Simulation summary

| compound | case | theory | remark | result |
|---|---|---|---|---|
| gas-phase reaction TiF4 + CH3SH → Ti(CH3S)F3 + HF | - | transition-state theory with Eckart tunneling on CCSD(T)//ωB97X-D3(BJ) | the same calculation in ωB97M-V missed its lab check on rates; its basis overbinds saddles with such heavy atoms, so the barrier is probably too low | log10 of the rate constant in cm³ molecule⁻¹ s⁻¹ (100 °C, high-pressure limit) -24.2; log10 of the rate constant in cm³ molecule⁻¹ s⁻¹ (200 °C, high-pressure limit) -22.0; log10 of the rate constant in cm³ molecule⁻¹ s⁻¹ (300 °C, high-pressure limit) -20.5; log10 of the rate constant in cm³ molecule⁻¹ s⁻¹ (400 °C, high-pressure limit) -19.4 |
| gas-phase reaction Pt(CH3)2(CO)2 + HBr → Pt(CH3)Br(CO)2 + CH4 | - | transition-state theory with Eckart tunneling on PW6B95-D3(BJ)//ωB97X-D3(BJ) | the same calculation in ωB97M-V missed its lab check on rates | log10 of the rate constant in cm³ molecule⁻¹ s⁻¹ (100 °C, high-pressure limit) -22.8; log10 of the rate constant in cm³ molecule⁻¹ s⁻¹ (200 °C, high-pressure limit) -20.9; log10 of the rate constant in cm³ molecule⁻¹ s⁻¹ (300 °C, high-pressure limit) -19.6; log10 of the rate constant in cm³ molecule⁻¹ s⁻¹ (400 °C, high-pressure limit) -18.6 |
| the gas-phase protolysis NbCl5 + CH3CH2OH → Nb(CH3CH2O)Cl4 + HCl | - | transition-state theory with Eckart tunneling on CCSD(T)//ωB97X-D3(BJ) | the same calculation in ωB97M-V missed its lab check on rates; overstated, as the saddle lies below the reactants; its basis overbinds saddles with such heavy atoms, so the barrier is probably too low | log10 of the rate constant in cm³ molecule⁻¹ s⁻¹ (100 °C, high-pressure limit) -13.7; log10 of the rate constant in cm³ molecule⁻¹ s⁻¹ (200 °C, high-pressure limit) -13.9; log10 of the rate constant in cm³ molecule⁻¹ s⁻¹ (300 °C, high-pressure limit) -13.9; log10 of the rate constant in cm³ molecule⁻¹ s⁻¹ (400 °C, high-pressure limit) -14.0 |
| the gas-phase protolysis SiHCl3 + PH3 → PH2SiCl3 + H2 | - | transition-state theory with Eckart tunneling on CCSD(T)//ωB97X-D3(BJ) | the same calculation in ωB97M-V missed its lab check on rates | log10 of the rate constant in cm³ molecule⁻¹ s⁻¹ (100 °C, high-pressure limit) -46.8; log10 of the rate constant in cm³ molecule⁻¹ s⁻¹ (200 °C, high-pressure limit) -40.1; log10 of the rate constant in cm³ molecule⁻¹ s⁻¹ (300 °C, high-pressure limit) -35.5; log10 of the rate constant in cm³ molecule⁻¹ s⁻¹ (400 °C, high-pressure limit) -32.2 |
| ligand-exchange pathway from RhCl3 + BBr3 to RhBrCl2 + BBr2Cl in the gas phase | - | transition-state theory with Eckart tunneling on ωB97M-V//ωB97X-D3(BJ) | not checked against measurements; in ωB97M-V at 300 °C it's limited by collisions, so only an upper bound; a ground state's spin is unsure; a lower saddle may exist; overstated, as the saddle lies below the reactants | log10 of the rate constant in cm³ molecule⁻¹ s⁻¹ (100 °C, high-pressure limit) -9.7; log10 of the rate constant in cm³ molecule⁻¹ s⁻¹ (200 °C, high-pressure limit) -9.6; log10 of the rate constant in cm³ molecule⁻¹ s⁻¹ (300 °C, high-pressure limit) -9.6; log10 of the rate constant in cm³ molecule⁻¹ s⁻¹ (400 °C, high-pressure limit) -9.6 |
| gas-phase reaction W(CH3)6 + HI → W(CH3)5I + CH4 | - | transition-state theory with Eckart tunneling on PBE0-D3(BJ)//ωB97X-D3(BJ) | the same calculation in ωB97M-V missed its lab check on rates | log10 of the rate constant in cm³ molecule⁻¹ s⁻¹ (100 °C, high-pressure limit) -19.6; log10 of the rate constant in cm³ molecule⁻¹ s⁻¹ (200 °C, high-pressure limit) -18.5; log10 of the rate constant in cm³ molecule⁻¹ s⁻¹ (300 °C, high-pressure limit) -17.7; log10 of the rate constant in cm³ molecule⁻¹ s⁻¹ (400 °C, high-pressure limit) -17.2 |
| gas-phase reaction Si(OCH3)4 + HBr → SiBr(OCH3)3 + CH3OH | - | transition-state theory with Eckart tunneling on r²SCAN-D4//ωB97X-D3(BJ) | the same calculation in ωB97M-V missed its lab check on rates | log10 of the rate constant in cm³ molecule⁻¹ s⁻¹ (100 °C, high-pressure limit) -23.9; log10 of the rate constant in cm³ molecule⁻¹ s⁻¹ (200 °C, high-pressure limit) -21.7; log10 of the rate constant in cm³ molecule⁻¹ s⁻¹ (300 °C, high-pressure limit) -20.3; log10 of the rate constant in cm³ molecule⁻¹ s⁻¹ (400 °C, high-pressure limit) -19.2 |
| ReCl5 + SiH4 → Re(SiH3)Cl4 + HCl (silylation, gas phase) | - | transition-state theory with Eckart tunneling on CCSD(T)//ωB97X-D3(BJ) | not checked against measurements; strong spin-orbit coupling is left out; its basis overbinds saddles with such heavy atoms, so the barrier is probably too low | log10 of the rate constant in cm³ molecule⁻¹ s⁻¹ (100 °C, high-pressure limit) -25.8; log10 of the rate constant in cm³ molecule⁻¹ s⁻¹ (200 °C, high-pressure limit) -23.0; log10 of the rate constant in cm³ molecule⁻¹ s⁻¹ (300 °C, high-pressure limit) -21.1; log10 of the rate constant in cm³ molecule⁻¹ s⁻¹ (400 °C, high-pressure limit) -19.8 |
| ligand-exchange pathway from GeH2Cl2 + AlH3 to GeH3Cl + AlH2Cl in the gas phase | - | transition-state theory with Eckart tunneling on ωB97M-V//ωB97X-D3(BJ) | not checked against measurements; overstated, as the saddle lies below the reactants | log10 of the rate constant in cm³ molecule⁻¹ s⁻¹ (100 °C, high-pressure limit) -12.4; log10 of the rate constant in cm³ molecule⁻¹ s⁻¹ (200 °C, high-pressure limit) -12.6; log10 of the rate constant in cm³ molecule⁻¹ s⁻¹ (300 °C, high-pressure limit) -12.7; log10 of the rate constant in cm³ molecule⁻¹ s⁻¹ (400 °C, high-pressure limit) -12.7 |
| gas-phase protolysis TiCpCl3 + N2H4 → Ti(NH2NH)CpCl2 + HCl | - | transition-state theory with Eckart tunneling on ωB97M-V//ωB97X-D3(BJ) | this method missed its lab check on rates; one step's saddle wasn't found in DFT | log10 of the rate constant in cm³ molecule⁻¹ s⁻¹ (100 °C, high-pressure limit) -17.3; log10 of the rate constant in cm³ molecule⁻¹ s⁻¹ (200 °C, high-pressure limit) -17.0; log10 of the rate constant in cm³ molecule⁻¹ s⁻¹ (300 °C, high-pressure limit) -16.9; log10 of the rate constant in cm³ molecule⁻¹ s⁻¹ (400 °C, high-pressure limit) -16.7 |
| gas-phase protolysis Co(EtCp)2 + N2H4 → Co(NH2NH)(EtCp) + EtCpH | EtCpH: 1-ethylcyclopentadiene | transition-state theory with Eckart tunneling on ωB97M-V//ωB97X-D3(BJ) | this method missed its lab check on rates | log10 of the rate constant in cm³ molecule⁻¹ s⁻¹ (100 °C, high-pressure limit) -32.2; log10 of the rate constant in cm³ molecule⁻¹ s⁻¹ (200 °C, high-pressure limit) -28.5; log10 of the rate constant in cm³ molecule⁻¹ s⁻¹ (300 °C, high-pressure limit) -26.1; log10 of the rate constant in cm³ molecule⁻¹ s⁻¹ (400 °C, high-pressure limit) -24.4 |
| the gas-phase protolysis BBr(NH2)2 + NH3 → B(NH2)3 + HBr | - | transition-state theory with Eckart tunneling on PBE0-D3(BJ)//ωB97X-D3(BJ) | the same calculation in ωB97M-V missed its lab check on rates | log10 of the rate constant in cm³ molecule⁻¹ s⁻¹ (100 °C, high-pressure limit) -15.5; log10 of the rate constant in cm³ molecule⁻¹ s⁻¹ (200 °C, high-pressure limit) -15.0; log10 of the rate constant in cm³ molecule⁻¹ s⁻¹ (300 °C, high-pressure limit) -14.7; log10 of the rate constant in cm³ molecule⁻¹ s⁻¹ (400 °C, high-pressure limit) -14.5 |
| gas-phase abstraction by H from Ta(N(CH3)2)5, giving Ta(CH3NCH2)(N(CH3)2)4 + H2 | - | transition-state theory with Eckart tunneling on PBE0-D3(BJ)//ωB97X-D3(BJ) | not checked against measurements | log10 of the rate constant in cm³ molecule⁻¹ s⁻¹ (100 °C, high-pressure limit) -10.4; log10 of the rate constant in cm³ molecule⁻¹ s⁻¹ (200 °C, high-pressure limit) -10.4; log10 of the rate constant in cm³ molecule⁻¹ s⁻¹ (300 °C, high-pressure limit) -10.3; log10 of the rate constant in cm³ molecule⁻¹ s⁻¹ (400 °C, high-pressure limit) -10.3 |
| the gas-phase oxidative addition RhH(CO)3 + PH3 → RhH2(PH2)(CO)3 | - | transition-state theory with Eckart tunneling on PW6B95-D3(BJ)//ωB97X-D3(BJ) | the same calculation in ωB97M-V missed its lab check on rates; may be far slower at low pressure | log10 of the rate constant in cm³ molecule⁻¹ s⁻¹ (100 °C, high-pressure limit) -16.1; log10 of the rate constant in cm³ molecule⁻¹ s⁻¹ (200 °C, high-pressure limit) -15.6; log10 of the rate constant in cm³ molecule⁻¹ s⁻¹ (300 °C, high-pressure limit) -15.2; log10 of the rate constant in cm³ molecule⁻¹ s⁻¹ (400 °C, high-pressure limit) -14.9 |
| gas-phase reaction Ru(dmpd)2 + Si(NH2)4 → Ru(dmpd)(NH2) + Si(NH2)3(CH(C(CH2)(CH3))2) | second reactant: a molecular model of an amino group; surface modeled: silicon nitride; dmpd: 2,4-dimethylpentadienyl | transition-state theory with Eckart tunneling on PW6B95-D3(BJ)//ωB97X-D3(BJ) | not checked against measurements; another of the model's groups binds in the highest saddle, which may lie too low; a lower saddle may exist | log10 of the rate constant in cm³ molecule⁻¹ s⁻¹ (100 °C, high-pressure limit) -40.9; log10 of the rate constant in cm³ molecule⁻¹ s⁻¹ (200 °C, high-pressure limit) -35.5; log10 of the rate constant in cm³ molecule⁻¹ s⁻¹ (300 °C, high-pressure limit) -32.1; log10 of the rate constant in cm³ molecule⁻¹ s⁻¹ (400 °C, high-pressure limit) -29.8 |
| MoBr4 + (CH3)3CNH2 → Mo((CH3)3CNH)Br3 + HBr (protonolysis, gas phase) | - | transition-state theory with Eckart tunneling on PBE0-D3(BJ)//ωB97X-D3(BJ) | the same calculation in ωB97M-V missed its lab check on rates | log10 of the rate constant in cm³ molecule⁻¹ s⁻¹ (100 °C, high-pressure limit) -19.0; log10 of the rate constant in cm³ molecule⁻¹ s⁻¹ (200 °C, high-pressure limit) -18.1; log10 of the rate constant in cm³ molecule⁻¹ s⁻¹ (300 °C, high-pressure limit) -17.5; log10 of the rate constant in cm³ molecule⁻¹ s⁻¹ (400 °C, high-pressure limit) -17.1 |
| gas-phase oxidative addition of SiH2Cl2 to IrCl(CO)3 to form Ir(SiH2Cl)Cl2(CO)3 | - | transition-state theory with Eckart tunneling on r²SCAN-D4//ωB97X-D3(BJ) | the same calculation in ωB97M-V missed its lab check on rates; may be far slower at low pressure | log10 of the rate constant in cm³ molecule⁻¹ s⁻¹ (100 °C, high-pressure limit) -29.1; log10 of the rate constant in cm³ molecule⁻¹ s⁻¹ (200 °C, high-pressure limit) -26.2; log10 of the rate constant in cm³ molecule⁻¹ s⁻¹ (300 °C, high-pressure limit) -24.3; log10 of the rate constant in cm³ molecule⁻¹ s⁻¹ (400 °C, high-pressure limit) -22.9 |
| the gas-phase protolysis Pt(CH3)(NH2)2Cp + NH3 → Pt(NH2)3Cp + CH4 | - | transition-state theory with Eckart tunneling on ωB97M-V//ωB97X-D3(BJ) | this method missed its lab check on rates | log10 of the rate constant in cm³ molecule⁻¹ s⁻¹ (100 °C, high-pressure limit) -37.7; log10 of the rate constant in cm³ molecule⁻¹ s⁻¹ (200 °C, high-pressure limit) -32.7; log10 of the rate constant in cm³ molecule⁻¹ s⁻¹ (300 °C, high-pressure limit) -29.4; log10 of the rate constant in cm³ molecule⁻¹ s⁻¹ (400 °C, high-pressure limit) -27.0 |
| the gas-phase protolysis ReCl5 + HI → ReCl4I + HCl | - | transition-state theory with Eckart tunneling on PW6B95-D3(BJ)//ωB97X-D3(BJ) (ωB97X-V for some structures) | the same calculation in ωB97M-V missed its lab check on rates; strong spin-orbit coupling is left out | log10 of the rate constant in cm³ molecule⁻¹ s⁻¹ (100 °C, high-pressure limit) -15.3; log10 of the rate constant in cm³ molecule⁻¹ s⁻¹ (200 °C, high-pressure limit) -14.9; log10 of the rate constant in cm³ molecule⁻¹ s⁻¹ (300 °C, high-pressure limit) -14.5; log10 of the rate constant in cm³ molecule⁻¹ s⁻¹ (400 °C, high-pressure limit) -14.2 |
| WCl6 + CH3C(O)OH → W(CH3C(O)O)Cl5 + HCl (protonolysis, gas phase) | - | transition-state theory with Eckart tunneling on ωB97M-V//ωB97X-D3(BJ) | this method missed its lab check on rates; part of the path wasn't followed, so the barrier may be higher | log10 of the rate constant in cm³ molecule⁻¹ s⁻¹ (100 °C, high-pressure limit) -24.9; log10 of the rate constant in cm³ molecule⁻¹ s⁻¹ (200 °C, high-pressure limit) -22.7; log10 of the rate constant in cm³ molecule⁻¹ s⁻¹ (300 °C, high-pressure limit) -21.2; log10 of the rate constant in cm³ molecule⁻¹ s⁻¹ (400 °C, high-pressure limit) -20.2 |
| gas-phase ligand exchange Rh(Me-amd)(CO)2 + Al(CH3)3 → Rh(CH3)(CO)2 + Al(Me-amd)(CH3)2 | Me-amd: N,N'-dimethylacetamidinate | transition-state theory with Eckart tunneling on ωB97M-V//ωB97X-D3(BJ) | not checked against measurements; one step's saddle wasn't found in DFT; overstated, as the saddle lies below the reactants; the pair may be trapped as a complex | log10 of the rate constant in cm³ molecule⁻¹ s⁻¹ (100 °C, high-pressure limit) -9.6; log10 of the rate constant in cm³ molecule⁻¹ s⁻¹ (200 °C, high-pressure limit) -10.5; log10 of the rate constant in cm³ molecule⁻¹ s⁻¹ (300 °C, high-pressure limit) -11.3; log10 of the rate constant in cm³ molecule⁻¹ s⁻¹ (400 °C, high-pressure limit) -11.9 |
| the gas-phase oxidative addition Mo(EtCp)2 + H2 → MoH2(EtCp)2 | - | transition-state theory with Eckart tunneling on r²SCAN-D4//ωB97X-D3(BJ) | the same calculation in ωB97M-V missed its lab check on rates; needs a change of spin, so may be far slower; may be far slower at low pressure; a path in another spin may be far faster | log10 of the rate constant in cm³ molecule⁻¹ s⁻¹ (100 °C, triplet path, high-pressure limit) -19.2; log10 of the rate constant in cm³ molecule⁻¹ s⁻¹ (200 °C, triplet path, high-pressure limit) -17.5; log10 of the rate constant in cm³ molecule⁻¹ s⁻¹ (300 °C, triplet path, high-pressure limit) -16.4; log10 of the rate constant in cm³ molecule⁻¹ s⁻¹ (400 °C, triplet path, high-pressure limit) -15.6 |
| ligand-exchange pathway from RuCl4 + SiH2I2 to RuCl3I + SiH2ClI in the gas phase | - | transition-state theory with Eckart tunneling on PBE0-D3(BJ)//ωB97X-D3(BJ) | not checked against measurements; a ground state's spin is unsure; part of the path wasn't followed, so the barrier may be higher | log10 of the rate constant in cm³ molecule⁻¹ s⁻¹ (100 °C, high-pressure limit) -22.5; log10 of the rate constant in cm³ molecule⁻¹ s⁻¹ (200 °C, high-pressure limit) -20.9; log10 of the rate constant in cm³ molecule⁻¹ s⁻¹ (300 °C, high-pressure limit) -19.8; log10 of the rate constant in cm³ molecule⁻¹ s⁻¹ (400 °C, high-pressure limit) -19.0 |
| SiH3N(CH2)(CH3) + OH abstraction channel of the gas-phase O + SiH3N(CH3)2 reaction | - | transition-state theory with Eckart tunneling on ωB97M-V//ωB97X-D3(BJ) | - | log10 of the rate constant in cm³ molecule⁻¹ s⁻¹ (100 °C, high-pressure limit) -11.5; log10 of the rate constant in cm³ molecule⁻¹ s⁻¹ (200 °C, high-pressure limit) -11.5; log10 of the rate constant in cm³ molecule⁻¹ s⁻¹ (300 °C, high-pressure limit) -11.6; log10 of the rate constant in cm³ molecule⁻¹ s⁻¹ (400 °C, high-pressure limit) -11.6 |